Simulation summary

a-Ge31As25Sb13Te31; DFT-r2SCAN (remark: a learned potential made the glass); static dielectric constant 28.1
amorphous 34.2In2O3·34.9SiO2·30.9SnO2; DFT-r2SCAN (remark: a learned potential made the glass); static dielectric constant 11.8
amorphous 62.2Ta2O5·31.9MgO·5.9Al2O3; DFT-r2SCAN (remark: a learned potential made the glass); static dielectric constant 17.5
amorphous 65SnO2·35ZnO; DFT-r2SCAN (remark: a learned potential made the glass); static dielectric constant 14.4